Ba3Sr3Ca8 (P-1), neutral Ba vacancy (next to 2 Ba, 6 Ca and 4 Sr), 28-atom cell | PBEsol | DOS within ~0.4 eV of EF 1.405 states/eV per atom